Relaxed structures from a DFT study of an Al vacancy near the interface of Al2O3 on Al0.25Ga0.75N(0001)

They can include metastable forms and reference structures, such as a clean host or a free molecule. Learned potentials proposed many of the starting structures, and made any amorphous part.

A periodic cell (Al70Ga56H4N75O79, charge +2, net moment 1 μB), relaxed in r2SCAN:
284
Lattice="11.4785 0 0 -0.4415 11.47 0 -0.3357 -0.4538 23.5157" pbc="T T T"
N 3.504 0.898 0.008
N 5.589 3.186 0.048
N 2.545 4.003 0.098
N 10.96 4.796 0.1
N 7.862 5.501 0.088
N 0.806 10.095 0.069
N 0.364 1.684 0.195
N 8.74 2.403 0.162
N 4.719 6.298 0.222
N 6.928 8.592 0.191
N 6.547 0.168 0.316
N 1.743 7.086 0.279
N 10.051 7.844 0.336
N 3.951 9.335 0.261
N 9.12 10.921 0.335
Al 5.189 1.462 0.711
Ga 2.189 2.189 0.693
Ga 10.489 3.015 0.735
Ga 7.37 3.725 0.682
Ga 2.571 10.632 0.741
Ga 4.327 4.472 0.755
Ga 1.229 5.253 0.776
Ga 9.59 5.998 0.802
Ga 6.552 6.763 0.777
Al 3.492 7.578 0.84
Ga 0.363 8.354 0.842
Al 5.676 9.839 0.846
Ga 10.96 11.343 0.793
Al 8.294 0.725 0.872
Ga 8.673 9.09 0.891
N 5.187 1.398 2.668
N 2.162 2.176 2.685
N 10.526 2.975 2.701
N 7.413 3.729 2.692
N 4.325 4.491 2.725
N 1.248 5.303 2.746
N 6.536 6.799 2.743
N 3.406 7.558 2.734
N 5.674 9.894 2.744
N 2.561 10.673 2.727
N 8.251 0.687 2.76
N 9.627 6.013 2.768
N 0.403 8.307 2.799
N 8.734 9.09 2.818
N 10.956 11.375 2.753
Al 6.516 0.185 3.318
Al 3.457 0.946 3.295
Ga 0.375 1.709 3.318
Ga 8.749 2.478 3.338
Ga 5.654 3.201 3.296
Ga 2.557 3.981 3.315
Ga 7.847 5.504 3.346
Ga 4.766 6.283 3.331
Ga 3.886 9.359 3.309
Ga 10.962 4.748 3.365
Al 1.692 7.038 3.351
Ga 10.075 7.804 3.361
Ga 6.963 8.578 3.39
Ga 0.813 10.115 3.366
Ga 9.166 10.891 3.367
N 6.538 0.176 5.237
N 3.428 0.915 5.23
N 0.328 1.732 5.3
N 8.802 2.473 5.314
N 5.668 3.225 5.272
N 2.559 3.98 5.287
N 10.94 4.704 5.342
N 7.83 5.548 5.314
N 4.813 6.313 5.304
N 1.678 7.023 5.265
N 10.045 7.836 5.331
N 3.863 9.374 5.282
N 9.179 10.836 5.34
N 7.006 8.562 5.359
N 0.835 10.126 5.355
Ga 5.208 1.445 5.843
Al 2.59 10.64 5.809
Ga 11.38 -0.058 5.888
Ga 8.302 0.684 5.907
Ga 2.11 2.203 5.888
Al 10.517 2.962 5.939
Ga 7.442 3.739 5.899
Ga 4.336 4.51 5.866
Ga 1.232 5.242 5.934
Ga 9.621 6.023 5.912
Al 6.547 6.804 5.896
Ga 3.444 7.563 5.876
Ga 0.354 8.296 5.879
Al 8.749 9.082 5.92
Ga 5.656 9.861 5.88
N 2.611 10.63 7.739
N 5.201 1.464 7.828
N 4.286 4.5 7.82
N 6.549 6.809 7.796
N 8.775 9.094 7.832
N -0.044 -0.033 7.9
N 8.308 0.695 7.886
N 2.084 2.223 7.918
N 10.525 2.891 7.867
N 7.476 3.703 7.865
N 1.266 5.207 7.922
N 9.648 6.021 7.868
N 3.436 7.61 7.852
N 0.376 8.31 7.885
N 5.588 9.871 7.86
Ga 0.828 10.117 8.171
Ga 3.441 0.948 8.339
Al 3.86 9.358 8.345
Ga 5.664 3.269 8.409
Ga 4.779 6.296 8.403
Ga 6.978 8.614 8.432
Ga 6.523 0.19 8.46
Al 0.361 1.695 8.541
Al 8.77 2.442 8.462
Al 2.601 3.972 8.472
Ga 10.918 4.712 8.506
Ga 7.867 5.53 8.46
Ga 1.694 7.017 8.499
Ga 10.075 7.795 8.521
Ga 9.212 10.873 8.495
N 5.638 3.32 10.339
N 4.77 6.295 10.331
N 3.597 9.387 10.339
N 6.414 0.209 10.421
N 8.79 2.435 10.356
N 2.686 3.964 10.391
N 7.834 5.56 10.412
N 6.902 8.738 10.369
N 2.486 10.277 10.449
N 9.306 10.871 10.444
N 0.382 1.655 10.507
N 10.867 4.665 10.481
N 1.682 6.931 10.468
N 10.115 7.786 10.473
N 1.294 9.911 10.644
Ga 7.443 3.739 10.934
Ga 1.215 5.135 10.918
Ga 5.234 1.593 11.024
Al 4.407 4.572 11.01
Ga 6.511 6.878 10.961
Ga 3.433 7.508 11.006
Ga 8.76 9.114 11.031
Al 5.545 9.946 10.975
Ga 8.31 0.663 11.065
Al 10.456 2.914 11.083
Ga 2.09 2.306 11.176
Ga 9.555 6.011 11.205
Ga 0.396 8.127 11.246
Ga 0.003 -0.141 11.25
H 8.232 0.518 12.586
O 4.736 2.028 12.746
O 7.297 3.335 12.734
O 1.155 4.93 12.736
O 6.598 7.344 12.716
O 5.256 9.88 12.682
O 4.716 4.761 12.77
O 3.846 7.473 12.782
O 9.072 8.932 12.831
O 10.379 2.93 12.884
O -0.144 10.593 12.905
O 1.888 2.392 13.026
O 9 6.088 13.011
O 0.258 7.803 13.093
O 3.075 -0.106 13.232
Al 8.155 7.623 13.583
Al 5.618 3.364 13.663
Al 0.508 3.494 13.718
Al 5.324 8.265 13.711
Al 8.688 2.84 13.788
Al 3.972 6.026 13.818
Al 0.835 6.295 13.836
Al 4.162 10.709 13.825
Al 3.347 1.803 13.982
Al 10.57 9.15 14.008
Al 1.554 -0.252 14.296
O 8.571 1.237 14.581
O -0.387 5.296 14.6
O 2.41 6.131 14.671
O 6.952 8.552 14.744
O 5.325 0.508 14.818
Al 9.331 5.68 14.827
O 0.275 0.844 14.914
O 4.144 3.344 14.851
O 5.102 6.767 14.905
O 4.259 9.299 14.863
O 9.616 7.594 14.982
O 6.695 2.912 15.064
O 9.013 3.931 15.074
O 0.688 9.668 15.14
O 9.426 10.193 15.102
Al 10.052 0.457 15.252
O 2.8 0.844 15.433
Al 6.913 1.087 15.439
O 0.848 3.343 15.437
O 7.517 5.85 15.497
Al 7.963 9.546 15.854
Al 6.504 7.222 16.024
Al 7.477 4.135 16.189
Al -0.121 4.716 16.35
Al 2.336 6.365 16.441
O 7.157 11 16.371
Al 4.335 0.807 16.485
Al 0.557 1.882 16.524
Al 4.289 3.831 16.582
Al 4.019 9.04 16.566
O 2.495 8.121 16.708
O 10.266 1.287 16.756
O 9.728 5.682 16.813
O 0.704 6.167 16.836
Al 0.967 9.127 16.797
Al 9.644 7.466 16.929
O 6.07 1.342 17.042
O 7.972 8.153 16.966
O 5.897 4.426 17.197
O 5.294 7.94 17.218
O 3.796 2.33 17.333
O 3.242 5.125 17.292
O 10.781 8.79 17.312
O 3.928 10.65 17.327
O -0.233 3.404 17.566
O 8.456 3.702 17.678
Al 7.102 0.293 17.924
Al 9.586 2.379 17.949
O 1.367 1.292 18.011
O 1.549 9.808 18.382
O 8.452 1.084 18.623
Al 9.083 5.232 18.57
O 9.721 7.097 18.862
Al 5.059 7.578 18.947
Al 3.419 2.299 19.046
Al 5.915 4.564 19.016
Al 10.256 9.203 18.997
Al 1.482 -0.073 19.109
O 5.873 10.706 19.098
Al 2.913 5.244 19.245
O 8.651 10.005 19.192
Al 4.061 10.554 19.229
O -0.662 10.901 19.244
Al 0.287 3.297 19.324
O 2.137 3.588 19.281
O 4.652 5.908 19.299
O 1.671 6.567 19.337
O 3.725 8.713 19.272
O 3.388 0.524 19.485
O 10.495 2.059 19.494
O 10.648 4.822 19.523
Al 1.927 8.367 19.536
Al 9.81 0.381 19.558
O 4.908 3.207 19.616
O 7.527 5.137 19.58
Al -0.188 6.564 19.7
Al 7.082 9.612 19.731
O 6.485 8.011 19.808
O 0.104 8.417 19.963
O 1.576 -0.341 21.036
O 0.533 3.476 21.223
O 3.036 5.071 21.185
O 3.977 10.52 21.197
O 9.28 0.515 21.295
O 6.723 1.957 21.272
O 3.414 2.214 21.368
O 2.034 8.581 21.358
Al 3.181 0.37 21.535
Al 5.281 2.876 21.472
O 8.921 3.768 21.479
O 5.808 4.701 21.492
Al 7.594 5.056 21.518
O 10.822 6.284 21.467
O 7.219 9.676 21.503
O 8.021 6.846 21.613
O 4.819 7.56 21.608
O 10.011 9.191 21.631
Al 0.46 9.521 21.623
Al 2.232 3.567 21.714
Al 10.59 4.453 21.673
Al 6.621 7.989 21.75
Al 8.35 2.032 21.773
Al 4.468 5.819 21.866
Al 3.661 8.915 21.903
Al 9.633 7.454 22.019
Al 8.736 10.388 22.027
H 0.019 1.208 22.687
H 6.245 -0.301 22.805
H 1.374 6.661 22.773

A periodic cell (Al70Ga56H4N75O79, charge +2, net moment 1 μB), relaxed in r2SCAN:
284
Lattice="11.4785 0 0 -0.4415 11.47 0 -0.3357 -0.4538 23.5157" pbc="T T T"
N 3.505 0.899 0.003
N 5.59 3.188 0.044
N 2.547 4.003 0.097
N 10.962 4.798 0.108
N 7.864 5.503 0.09
N 0.807 10.097 0.064
N 0.364 1.686 0.189
N 8.741 2.403 0.165
N 4.721 6.3 0.222
N 6.929 8.594 0.193
N 6.548 0.167 0.317
N 1.746 7.086 0.277
N 10.051 7.847 0.335
N 3.954 9.336 0.261
N 9.119 10.921 0.335
Al 5.191 1.462 0.711
Ga 2.188 2.188 0.694
Ga 10.491 3.014 0.741
Ga 7.371 3.727 0.687
Ga 2.572 10.633 0.742
Ga 4.328 4.473 0.757
Ga 1.233 5.255 0.781
Ga 9.591 6.002 0.809
Ga 6.553 6.766 0.783
Al 3.494 7.58 0.844
Ga 0.364 8.355 0.84
Ga 10.961 11.344 0.791
Al 8.295 0.724 0.878
Ga 8.675 9.092 0.898
Al 5.676 9.841 0.852
N 5.19 1.399 2.664
N 2.159 2.177 2.679
N 10.526 2.973 2.704
N 7.412 3.731 2.694
N 4.326 4.493 2.724
N 1.249 5.303 2.747
N 3.406 7.56 2.739
N 2.563 10.674 2.721
N 10.955 11.376 2.745
N 8.251 0.685 2.766
N 9.626 6.016 2.773
N 6.534 6.803 2.75
N 0.403 8.306 2.792
N 8.734 9.092 2.826
N 5.673 9.894 2.75
Al 6.514 0.185 3.326
Al 3.457 0.949 3.294
Ga 0.376 1.703 3.326
Ga 8.748 2.479 3.34
Ga 5.652 3.201 3.3
Ga 2.558 3.979 3.317
Ga 4.764 6.283 3.338
Ga 3.883 9.363 3.319
Ga 10.962 4.747 3.365
Ga 7.846 5.506 3.35
Al 1.689 7.04 3.354
Ga 10.08 7.807 3.369
Ga 6.962 8.581 3.4
Ga 0.812 10.116 3.361
Ga 9.173 10.894 3.377
N 6.536 0.17 5.245
N 3.428 0.925 5.213
N 0.324 1.722 5.302
N 8.796 2.474 5.315
N 5.664 3.225 5.271
N 2.559 3.98 5.282
N 10.937 4.7 5.339
N 7.828 5.551 5.319
N 4.81 6.314 5.315
N 1.674 7.024 5.267
N 10.052 7.839 5.339
N 3.856 9.377 5.296
N 0.835 10.124 5.327
N 7.003 8.566 5.375
N 9.188 10.839 5.351
Al 2.571 10.661 5.811
Ga -0.075 -0.075 5.917
Ga 8.303 0.682 5.905
Ga 5.199 1.444 5.859
Ga 2.108 2.201 5.902
Al 10.516 2.954 5.933
Ga 7.434 3.739 5.898
Ga 4.331 4.505 5.872
Ga 1.231 5.238 5.926
Ga 9.623 6.024 5.906
Al 6.545 6.805 5.903
Ga 3.435 7.562 5.877
Ga 0.366 8.317 5.9
Al 8.755 9.085 5.92
Ga 5.646 9.863 5.894
N 2.601 10.668 7.698
N 5.201 1.458 7.82
N 4.281 4.497 7.829
N 6.546 6.813 7.809
N 8.78 9.095 7.837
N -0.021 -0.058 7.929
N 8.307 0.693 7.887
N 2.065 2.227 7.894
N 10.513 2.887 7.861
N 7.467 3.707 7.864
N 1.256 5.188 7.913
N 9.645 6.019 7.865
N 3.422 7.605 7.872
N 0.393 8.311 7.89
N 5.567 9.858 7.912
Al 3.795 9.391 8.285
Ga 3.428 0.948 8.408
Al 8.761 2.447 8.445
Ga 5.657 3.25 8.416
Ga 4.772 6.294 8.402
Ga 6.986 8.613 8.425
Ga 0.89 10.119 8.352
Ga 6.514 0.194 8.461
Al 0.355 1.69 8.53
Al 2.59 3.95 8.471
Ga 10.913 4.705 8.493
Ga 7.866 5.527 8.456
Ga 1.675 6.979 8.5
Ga 10.099 7.792 8.493
Ga 9.225 10.88 8.474
N 2.899 9.206 10.135
N 1.689 9.492 10.226
N 3.459 1.112 10.345
N 8.781 2.466 10.346
N 4.777 6.291 10.337
N 6.494 0.221 10.436
N 5.643 3.294 10.351
N 2.675 3.922 10.391
N 7.84 5.559 10.411
N 7.029 8.696 10.377
N 9.266 10.879 10.438
N 0.315 1.683 10.517
N 10.851 4.67 10.473
N 1.665 6.822 10.49
N 10.168 7.765 10.456
Ga 7.42 3.744 10.932
Ga 1.208 5.05 10.931
Ga 8.318 0.733 11.042
Ga 5.195 1.545 11.042
Al 4.396 4.535 10.999
Ga 6.52 6.854 10.965
Ga 3.396 7.412 11.044
Ga 8.878 9.082 11.009
Ga 2.103 2.198 11.145
Al 10.436 2.95 11.071
Ga 9.559 6.002 11.2
Ga 0.43 8.078 11.249
Al 6.05 10.025 11.161
Ga 11.242 0.045 11.374
H 8.282 0.49 12.566
O 5.215 9.835 12.632
O 7.321 3.36 12.742
O 6.591 7.36 12.71
O 4.795 2.023 12.797
O 4.723 4.752 12.758
O 1.126 4.876 12.757
O 3.824 7.435 12.806
O 9.084 8.937 12.826
O -0.112 10.592 12.816
O 10.38 2.904 12.88
O 1.906 2.344 13.01
O 8.999 6.102 13.008
O 0.271 7.793 13.099
O 3.082 -0.14 13.211
Al 8.152 7.631 13.58
Al 0.541 3.402 13.694
Al 5.644 3.371 13.664
Al 5.298 8.217 13.721
Al 8.697 2.849 13.796
Al 3.962 5.971 13.842
Al 0.832 6.264 13.832
Al 4.155 10.695 13.817
Al 3.38 1.825 13.969
Al 10.574 9.124 14.021
Al 1.576 -0.235 14.273
O 8.572 1.234 14.561
O -0.404 5.356 14.641
O 2.397 6.102 14.685
O 6.942 8.553 14.739
O 5.35 0.464 14.821
Al 9.322 5.692 14.832
O 4.259 9.279 14.846
O 0.269 0.848 14.866
O 4.152 3.386 14.854
O 5.101 6.741 14.906
O 9.599 7.617 14.983
O 6.707 2.907 15.074
O 9.025 3.936 15.083
O 0.675 9.685 15.116
O 9.427 10.196 15.079
Al 10.049 0.458 15.241
O 2.823 0.853 15.402
Al 6.921 1.08 15.437
O 0.829 3.343 15.42
O 7.515 5.848 15.489
Al 7.969 9.541 15.848
Al 6.503 7.217 16.027
Al 7.484 4.134 16.198
Al -0.135 4.72 16.349
O 7.183 11.003 16.37
Al 4.345 0.801 16.482
Al 0.549 1.889 16.514
Al 2.32 6.355 16.455
Al 4.299 3.838 16.592
Al 4.011 9.032 16.558
O 10.266 1.294 16.736
O 2.479 8.12 16.681
O 9.708 5.692 16.825
Al 0.961 9.139 16.784
O 0.701 6.144 16.894
Al 9.637 7.471 16.945
O 6.077 1.331 17.039
O 7.963 8.152 16.965
O 5.908 4.432 17.206
O 5.286 7.933 17.21
O 3.806 2.328 17.329
O 3.25 5.129 17.299
O 10.775 8.801 17.301
O 3.926 10.643 17.314
O -0.229 3.399 17.561
O 8.463 3.698 17.683
Al 7.116 0.291 17.923
Al 9.597 2.378 17.948
O 1.372 1.253 17.957
O 1.551 9.803 18.37
O 8.466 1.085 18.621
Al 9.082 5.234 18.574
O 9.723 7.117 18.867
Al 5.059 7.578 18.945
Al 3.436 2.301 19.05
Al 5.922 4.57 19.028
Al 10.256 9.201 19.001
Al 1.486 -0.076 19.092
O 5.876 10.706 19.089
Al 2.917 5.24 19.249
O 8.652 10.007 19.188
Al 4.064 10.554 19.223
O -0.659 10.898 19.241
Al 0.285 3.318 19.327
O 2.138 3.579 19.271
O 4.657 5.909 19.302
O 3.725 8.714 19.258
O 1.683 6.567 19.351
O 3.39 0.524 19.47
O 10.516 2.056 19.488
O 10.65 4.832 19.509
Al 1.931 8.369 19.537
Al 9.819 0.381 19.563
O 4.918 3.209 19.616
O 7.534 5.141 19.584
Al -0.182 6.567 19.696
Al 7.085 9.613 19.73
O 6.487 8.012 19.804
O 0.111 8.419 19.959
O 1.58 -0.34 21.025
O 0.536 3.494 21.22
O 3.045 5.063 21.182
O 3.979 10.52 21.189
O 9.284 0.517 21.295
O 6.728 1.96 21.269
O 3.415 2.212 21.358
O 2.04 8.587 21.356
Al 3.182 0.369 21.533
Al 5.286 2.877 21.479
O 8.927 3.77 21.48
O 5.813 4.704 21.488
Al 7.598 5.059 21.528
O 10.821 6.285 21.463
O 7.219 9.678 21.502
O 8.021 6.85 21.613
O 4.82 7.562 21.605
O 10.012 9.194 21.623
Al 0.464 9.526 21.622
Al 2.235 3.566 21.719
Al 10.592 4.459 21.691
Al 8.353 2.034 21.779
Al 6.622 7.991 21.754
Al 4.472 5.821 21.867
Al 3.664 8.918 21.907
Al 9.633 7.457 22.019
Al 8.737 10.389 22.028
H 0.016 1.211 22.682
H 6.25 -0.305 22.806
H 1.38 6.66 22.771

A periodic cell (Al70Ga56H4N75O79, charge +2, net moment 1 μB), relaxed in r2SCAN:
284
Lattice="11.4785 0 0 -0.4415 11.47 0 -0.3357 -0.4538 23.5157" pbc="T T T"
N 3.505 0.902 0.006
N 5.59 3.188 0.045
N 2.547 4.004 0.098
N 10.963 4.799 0.101
N 7.865 5.503 0.084
N 0.808 10.098 0.065
N 0.368 1.689 0.196
N 8.745 2.406 0.16
N 4.72 6.301 0.218
N 6.93 8.594 0.186
N 6.548 0.172 0.314
N 1.745 7.088 0.273
N 10.052 7.847 0.334
N 3.951 9.337 0.257
N 9.122 10.924 0.33
Al 5.188 1.464 0.713
Ga 2.193 2.191 0.701
Ga 10.492 3.019 0.736
Ga 7.374 3.728 0.68
Ga 2.573 10.636 0.742
Ga 4.329 4.477 0.754
Ga 1.231 5.258 0.776
Ga 9.592 6.001 0.803
Ga 6.554 6.766 0.774
Al 3.493 7.58 0.839
Ga 0.365 8.356 0.839
Al 5.677 9.842 0.841
Ga 10.963 11.346 0.789
Al 8.298 0.728 0.868
Ga 8.675 9.094 0.889
N 5.183 1.402 2.671
N 2.165 2.179 2.697
N 10.528 2.982 2.701
N 7.413 3.734 2.688
N 4.325 4.497 2.721
N 1.25 5.31 2.744
N 6.536 6.802 2.735
N 3.407 7.563 2.73
N 5.676 9.898 2.735
N 2.563 10.679 2.723
N 10.957 11.38 2.744
N 8.256 0.693 2.752
N 9.628 6.018 2.767
N 0.405 8.311 2.79
N 8.737 9.096 2.812
Al 6.521 0.188 3.307
Al 3.456 0.944 3.31
Ga 0.372 1.71 3.317
Ga 8.749 2.484 3.335
Ga 5.653 3.209 3.292
Ga 2.558 3.992 3.315
Ga 7.847 5.511 3.343
Ga 4.767 6.289 3.33
Ga 3.888 9.364 3.309
Ga 10.966 4.755 3.366
Al 1.692 7.047 3.353
Ga 10.079 7.811 3.36
Ga 6.965 8.581 3.383
Ga 0.814 10.119 3.36
Ga 9.171 10.896 3.365
N 6.549 0.184 5.215
N 3.424 0.908 5.269
N 0.32 1.735 5.297
N 8.801 2.484 5.309
N 5.665 3.235 5.266
N 2.557 3.997 5.288
N 10.945 4.714 5.343
N 7.829 5.555 5.31
N 4.813 6.316 5.298
N 1.676 7.038 5.263
N 10.049 7.843 5.327
N 7.01 8.563 5.343
N 3.866 9.379 5.271
N 0.832 10.129 5.332
N 9.185 10.843 5.335
Ga 5.234 1.45 5.825
Al 2.573 10.605 5.832
Ga -0.086 -0.066 5.899
Ga 8.308 0.69 5.898
Ga 2.09 2.227 5.866
Al 10.515 2.972 5.933
Ga 7.439 3.748 5.894
Ga 4.336 4.521 5.871
Ga 1.233 5.268 5.941
Ga 9.62 6.032 5.904
Al 6.544 6.813 5.894
Ga 3.447 7.573 5.882
Ga 0.356 8.318 5.89
Al 8.748 9.088 5.909
Ga 5.662 9.869 5.869
N 5.214 1.462 7.822
N 4.283 4.5 7.825
N 6.543 6.818 7.793
N 3.441 7.615 7.834
N 8.778 9.101 7.817
N 5.619 9.889 7.812
N 2.593 10.594 7.774
N -0.046 -0.025 7.897
N 8.311 0.713 7.875
N 2.075 2.237 7.919
N 10.523 2.913 7.861
N 7.461 3.711 7.859
N 1.269 5.236 7.942
N 9.638 6.025 7.861
N 0.365 8.322 7.882
Ga 3.434 0.938 8.101
Ga 0.813 10.116 8.35
Al 8.764 2.459 8.445
Ga 5.654 3.267 8.41
Ga 7.855 5.539 8.448
Ga 4.769 6.31 8.416
Ga 6.978 8.627 8.427
Al 3.907 9.354 8.434
Ga 6.535 0.178 8.461
Al 0.343 1.704 8.53
Al 2.596 3.987 8.471
Ga 10.92 4.733 8.5
Ga 1.707 7.068 8.499
Ga 10.07 7.801 8.496
Ga 9.207 10.88 8.469
N 8.78 2.47 10.336
N 5.619 3.296 10.346
N 4.764 6.27 10.34
N 3.992 9.337 10.256
N 6.494 0.196 10.438
N 2.665 3.979 10.398
N 7.82 5.555 10.403
N 6.978 8.714 10.365
N 9.258 10.872 10.425
N 0.321 1.683 10.509
N 10.884 4.702 10.481
N 1.702 7.07 10.495
N 10.071 7.758 10.457
N 3.338 0.718 10.569
Ga 7.429 3.754 10.92
Ga 1.233 5.229 10.91
Ga 6.5 6.886 10.944
N 2.524 11.146 10.865
Al 4.4 4.573 11.02
Ga 3.524 7.665 10.979
Ga 8.755 9.105 11.024
Al 5.594 9.892 10.98
Ga 8.33 0.684 11.05
Ga 5.439 1.592 11.124
Al 10.426 2.956 11.072
Ga 1.937 2.428 11.224
Ga 9.524 5.988 11.201
Ga -0.119 -0.108 11.253
Ga 0.274 8.057 11.287
H 8.354 0.62 12.581
O 7.267 3.303 12.719
O 1.158 4.942 12.723
O 6.616 7.343 12.708
O 5.358 9.923 12.727
O 4.72 2.026 12.75
O 4.708 4.755 12.783
O 3.887 7.51 12.779
O 9.102 8.921 12.827
O -0.088 10.561 12.83
O 10.358 2.947 12.876
O 9.003 6.076 13.014
O 1.865 2.393 13.054
O 0.241 7.782 13.124
O 3.096 -0.125 13.306
Al 8.165 7.619 13.575
Al 5.595 3.367 13.679
Al 0.465 3.531 13.736
Al 5.357 8.281 13.707
Al 8.666 2.825 13.78
Al 3.993 6.064 13.794
Al 4.211 10.702 13.84
Al 0.849 6.282 13.86
Al 3.338 1.801 14.013
Al 10.564 9.122 14.032
Al 1.554 -0.265 14.302
O 8.553 1.234 14.601
O -0.383 5.247 14.578
O 2.436 6.133 14.656
O 6.977 8.54 14.745
O 5.3 0.53 14.844
Al 9.332 5.664 14.829
O 0.255 0.824 14.874
O 4.133 3.322 14.867
O 5.121 6.766 14.907
O 4.294 9.3 14.879
O 9.635 7.58 14.984
O 6.685 2.915 15.067
O 9 3.919 15.063
O 0.671 9.656 15.132
O 9.422 10.188 15.099
Al 10.041 0.454 15.254
O 0.852 3.33 15.44
O 2.756 0.866 15.467
Al 6.899 1.092 15.457
O 7.529 5.843 15.512
Al 7.962 9.544 15.863
Al 6.512 7.217 16.026
Al 7.475 4.13 16.193
Al -0.107 4.71 16.355
Al 2.361 6.373 16.424
O 7.145 10.993 16.376
Al 4.321 0.813 16.507
Al 0.584 1.861 16.51
Al 4.286 3.828 16.593
Al 4.034 9.044 16.576
O 10.288 1.287 16.749
O 2.508 8.127 16.697
O 9.748 5.669 16.805
O 0.712 6.192 16.759
Al 0.969 9.114 16.793
Al 9.652 7.455 16.93
O 7.983 8.148 16.968
O 6.068 1.346 17.061
O 5.896 4.422 17.202
O 5.304 7.938 17.223
O 3.237 5.125 17.291
O 10.783 8.786 17.31
O 3.928 10.653 17.336
O 3.794 2.333 17.355
O -0.219 3.406 17.572
O 8.465 3.697 17.675
Al 7.104 0.293 17.932
Al 9.603 2.378 17.943
O 1.367 1.277 18.008
O 1.547 9.8 18.377
O 8.466 1.08 18.611
Al 9.089 5.224 18.57
O 9.724 7.084 18.853
Al 5.919 4.564 19.022
Al 5.062 7.575 18.951
Al 10.259 9.205 18.994
Al 1.486 -0.079 19.108
Al 3.431 2.301 19.075
O 5.876 10.705 19.104
Al 2.911 5.244 19.244
O 8.654 10.002 19.185
Al 4.065 10.552 19.237
O -0.659 10.898 19.244
Al 0.292 3.296 19.329
O 2.141 3.587 19.285
O 4.651 5.905 19.297
O 1.662 6.563 19.317
O 3.725 8.71 19.267
O 3.391 0.52 19.487
O 10.503 2.057 19.493
O 10.653 4.82 19.524
Al 1.925 8.364 19.532
Al 9.816 0.381 19.558
O 4.921 3.207 19.625
O 7.533 5.134 19.578
Al -0.192 6.562 19.707
Al 7.088 9.607 19.73
O 6.49 8.007 19.808
O 0.102 8.413 19.96
O 1.579 -0.346 21.033
O 0.535 3.476 21.226
O 3.034 5.076 21.182
O 3.977 10.517 21.198
O 9.282 0.515 21.291
O 6.728 1.955 21.272
O 3.412 2.214 21.357
O 2.034 8.575 21.352
Al 3.181 0.369 21.537
Al 5.29 2.878 21.48
O 8.925 3.768 21.477
O 5.812 4.706 21.49
Al 7.598 5.058 21.521
O 10.822 6.284 21.468
O 7.223 9.675 21.5
O 8.024 6.848 21.609
O 4.82 7.561 21.602
O 10.013 9.192 21.627
Al 0.461 9.52 21.623
Al 2.233 3.57 21.717
Al 10.592 4.453 21.678
Al 8.355 2.033 21.773
Al 6.623 7.989 21.75
Al 4.469 5.821 21.864
Al 3.66 8.912 21.903
Al 9.633 7.456 22.02
Al 8.739 10.389 22.024
H 0.028 1.217 22.689
H 6.244 -0.292 22.802
H 1.377 6.662 22.767
